Simulation summary

We ran DFT-PBEsol on RbAlP (C2/m) (+1.6% uniaxial strain along [010], other dimensions held) and found that its me* is 0.43 m₀. When B4P3As (P3m1) is calculated with PBEsol+D3(BJ), the me* is 0.33 m₀. When ordered Si0.5Sn0.5 (I-4) is calculated with BEEF-vdW (remark: doubtful), the me* is 0.03 m₀. We ran DFT (LDA) on KLaHfTiO6 (F-43m) (remark: doubtful) and found that its me* is 0.58 m₀. When LiH3NBr (P21) is calculated with DFT (LDA), the me* is 0.43 m₀. When CsK2AsO4 (I-42m) (+1% uniaxial strain along [110], other dimensions held) is calculated with DFT-r2SCAN, the me* is 0.44 m₀. When NaNbO3 (Pm-3m) is calculated with DFT-PBEsol (remark: doubtful), the me* is 0.38 m₀. We ran DFT-r2SCAN on Sr10N4SeS3 (P1) (-3% biaxial strain in the (010) plane) and found that its me* is 0.32 m₀. We ran r2SCAN+rVV10 on ordered Mo0.25W0.75Te2 (Imm2) (+2% biaxial strain in the (010) plane) and found that its me* is 0.55 m₀. We ran r2SCAN+D4 on CB4Cl6O (R3m) (at 1.5 GPa) (remark: doubtful) and found that its me* is 1.85 m₀. When C6H4S4 (P21/c) (at 3 GPa) is calculated with r2SCAN+D3(BJ) (remark: doubtful), the me* is 1.07 m₀. We ran HSE06+D3 on POI3 (Pmn21) (remark: doubtful) and found that its me* is 2.69 m₀. When Pb3Ti2SnO9 (Cm) (-3% uniaxial strain along [001]) is calculated with DFT-r2SCAN, the me* is 1.41 m₀. We ran DFT-r2SCAN on K2SnAs2 (Ibam) (-0.8% uniaxial strain along [010]) (remark: doubtful) and found that its me* is 0.19 m₀. We ran DFT-PBEsol on CaSnO3 (R-3) (-4.5% biaxial strain in the (0001) plane, other dimensions held) and found that its me* is 0.40 m₀. When Sc2InAlN4 (P4mm) is calculated with HLE17, the me* is 0.37 m₀.